First-principles data

Q: What does r2SCAN give for a Zn atom (bonded to 4 O; 2.89 Å from the defect) at interstitial H (charge -1; as H on metal; nearest metals In at 1.8 Å, In at 1.9 Å, Zn at 2.9 Å, Zn at 3.0 Å and Zn at 3.2 Å) in In-Zn-O in the amorphous phase (In:Zn at. ratio 1:1) (remark: such values missed their lab check; a learned potential made the glass; usually not the lowest form at this charge)?
A: The quadrupole coupling C_Q of ⁶⁷Zn is 24.6 MHz and the field-gradient asymmetry η is 0.27.

Task: estimate the LAK on r²SCAN geometries result for a Zn atom (bonded to 4 O; 3.30 Å from the defect) at an O vacancy (charge +2; the missing O was bonded to 2 In and 2 Zn; nearest metals Zn at 2.1 Å, In at 2.2 Å, In at 2.3 Å, Zn at 2.5 Å and Ga at 2.7 Å) in amorphous InGaZnO4 (cooled at 3 K/ps) (remark: such values missed their lab check; a learned potential made the glass; includes a lasting rearrangement of the glass).
Answer: quadrupole coupling C_Q of ⁶⁷Zn 20.9 MHz

Task: estimate the LAK on r²SCAN geometries result for a Zn atom (bonded to 4 O at 1.87 to 2.32 Å) in amorphous oxide with a metal composition of In:Ga:Zn = 1:3:6 (defect-free, quenched sample 8) (remark: such values missed their lab check; a learned potential made the glass).
Answer: quadrupole coupling C_Q of ⁶⁷Zn -35.7 MHz

Task: estimate the LAK on r²SCAN geometries result for a Zn atom (bonded to 5 O at 1.99 to 2.21 Å) in In-Zn-O in the amorphous phase (In:Zn at. ratio 1:5) (defect-free, quenched sample 5) (remark: such values missed their lab check; a learned potential made the glass).
Answer: quadrupole coupling C_Q of ⁶⁷Zn 13.8 MHz

Task: estimate the LAK on r²SCAN geometries result for a Zn atom (bonded to 5 O; to 4 O without the defect; 2.51 Å from the defect) at interstitial H (charge +1; as a hydroxyl; nearest metals Zn at 2.4 Å, Zn at 2.5 Å, Zn at 2.5 Å, Zn at 2.7 Å and In at 3.2 Å) in amorphous oxide with a metal composition of In:Ga:Zn = 1:1:4 (remark: such values missed their lab check; a learned potential made the glass; the sign means little, as η is near 1).
Answer: quadrupole coupling C_Q of ⁶⁷Zn 17.9 MHz

Task: estimate the LAK on r²SCAN geometries result for a Zn atom (with a share of the trapped electrons; neighbours O at 2.02, 2.03 and 2.24 Å; nearest metal Zn at 2.45 Å; 3.75 Å from the defect) at interstitial H (charge -1; as a hydroxyl; nearest metals Ga at 2.4 Å, Zn at 2.6 Å, Zn at 2.7 Å, Zn at 2.8 Å and Zn at 2.8 Å) in amorphous Ga-Zn oxide (Ga:Zn = 1:5) (remark: such values missed their lab check; a learned potential made the glass; metals trap two of the electrons, and in HSE06 such forms are almost never as stable as charge +1; includes a lasting rearrangement of the glass).
Answer: quadrupole coupling C_Q of ⁶⁷Zn 22.0 MHz and field-gradient asymmetry η 0.55

Q: What does HSE06 on r²SCAN geometries give for a Zn atom (bonded to 3 O; to 4 O without the defect; 2.12 Å from the defect) at an O vacancy (charge +2; the missing O was bonded to 1 Ga and 2 Zn; nearest metals Zn at 2.1 Å, Zn at 2.1 Å, Ga at 2.5 Å, Zn at 2.9 Å and Zn at 3.3 Å) in amorphous Ga-Zn oxide (Ga:Zn = 1:2) (remark: such values missed their lab check; a learned potential made the glass; includes a lasting rearrangement of the glass)?
A: The quadrupole coupling C_Q of ⁶⁷Zn is 45.2 MHz.

Task: estimate the HSE06 on r²SCAN geometries result for a Zn atom (bonded to 4 O; 2.63 Å from the defect) at an O vacancy with one H 3.5 Å away (charge -1; as H on metal; the missing O was bonded to 2 Ga and 1 Zn; the metals nearest to the vacant site are Ga at 1.3 Å, Ga at 1.8 Å, Zn at 2.1 Å, Ga at 3.2 Å and Ga at 3.5 Å) in amorphous Ga-Zn oxide (Ga:Zn = 2:1) (remark: such values missed their lab check; a learned potential made the glass; metals trap two of the electrons).
Answer: quadrupole coupling C_Q of ⁶⁷Zn 28.6 MHz